Computed values

- SiO₂/4H-SiC (polar faces), C atom (bonded to 1 C at 1.31 Å and 2 Si at 1.83 Å; bonded to the added C; 6.0 Å into the 4H-SiC from the interface at the Si face (0001) of 4H-SiC) at interstitial C (charge +1; spin moment 1 μB; 6.8 Å into the 4H-SiC from the interface at the Si face (0001) of 4H-SiC) in a stack: DFT-HSE06 (remark: one small model of the interface) ground-state intrinsic atomic orbital charge q_IAO of C -0.47 e